Compound, Space group, Functional, Remark, Result
PmPr2S6Tl3, #12, hybrid DFT (HSE06), 4f levels left out, theoretical Eg (direct) 2.76 eV; bandgap calculated with spin–orbit coupling (SOC) 2.14 eV; theoretical lowest direct bandgap including spin-orbit interaction 2.59 eV
TlPdTeO6, P-31c, DFT (r2SCAN), -, interband imaginary permittivity ε″ at 3 eV 3.5; interband imaginary permittivity ε″ at 5 eV 4.9